DFT results

Formula  Symmetry  Functional  Remark  Energy of formation [eV per atom]  lab value
monoclinic CdCu2SeSiTe3  Cm  BEEF-vdW  -  -0.21  -
hexagonal AlNiSc  P-62m  optPBE-vdW  -  -0.67  -
tetragonal ordered W0.5Mo0.5Si1.25Ge0.75  I4mm  PET-OMat-S (machine-learned potential)  -  -0.24  -
trigonal AuPd3Sn2  P-3m1  LDA  -  -0.41  -
monoclinic O4SiSr2  P21/m  MS-B86bl  -  -2.89  O4SiSr2 (Pnma): formation enthalpy = -2270.5 kJ/mol (298 K)
cubic RuTa3  Pm-3n  rMS-RPBEl  -  -0.28  -
tetragonal CaIr6LaTi4  I4/mmm  PET-MAD-S 1.6 (machine-learned potential)  -  -0.88  -
tetragonal NO2SrTa  P4mm  LDA  -  -2.92  -
monoclinic HfO8Sn3  P2/m  r2SCAN  -  -2.34  -
tetragonal ordered Cd0.25Hg0.75S  I-42m  PET-OMat-S+D3(BJ) (machine-learned potential)  -  -0.31  -
orthorhombic BiCu2In  Pmmn  N12  -  0.07  -
cubic AgAlCl6Rb2  Fm-3m  r2SCAN  -  -1.79  -
tetragonal ordered In0.4Ga0.4Al0.2As  I-4m2  PET-OMAD-S (machine-learned potential)  -  -0.28  -
Cs2CdMgI2Br4  I4/mmm  HSE06  doubtful: it includes the strain energy of another functional's geometry  -1.50  -
rhombohedral HfIn2N2  R-3m  BEEF-vdW  -  -0.58  -
hexagonal Ga5Si  P-62m  PBEsol  -  0.12  -
triclinic ordered YAl0.75Ga0.25O3  P-1  SevenNet-0 (machine-learned potential)  -  -3.19  -
monoclinic ordered Sr2MgSb1.5As0.5  Cm  PET-MAD-S 1.6 (machine-learned potential)  -  -1.17  -
trigonal Ba3O9SrTa2  P-3m1  LDA  -  -3.35  -
cubic Mg4OTe3  P-43m  rVV10  -  -1.18  -
tetragonal BNi2Rh4Ti2  I4/mmm  PBEsol  -  -0.65  -
tetragonal AuIn2  P4/nmm  PBEsol  -  -0.06  AuIn2 (Fm-3m): formation enthalpy = -18 kcal/mol (298.15 K)
cubic C4CrNb3  Pm-3m  SCAN+rVV10  -  -0.45  -
tetragonal CaLi2OS  P4/mmm  r2SCAN+D4  -  -2.17  -
tetragonal BiPTl2  I-42d  r2SCAN+SOC  doubtful: it includes the strain energy of another functional's geometry  0.17  -
monoclinic As6BGaIn4  Cm  r2SCAN  -  -0.19  -
Cs2NaAlBr6  Fm-3m  HSE06  doubtful: it includes the strain energy of another functional's geometry  -1.68  -
ZrNbSn  I4/mmm  r2SCAN  -  -0.47  -
cubic Ga7Hg  Fm-3m  r2SCAN  -  0.17  -
monoclinic AgBaBiS2Se  Pm  HSE06  -  -0.97  -
HfTiN2Br2  P2/m  rVV10  -  -1.66  -
tetragonal ordered Ba0.5Sr0.5Te  P4/mmm  WC  -  -1.74  -